r2SCAN predicts that Ca3Ga3Si (C2/m, monoclinic) has an atomic volume of 23.5 Å³ per atom.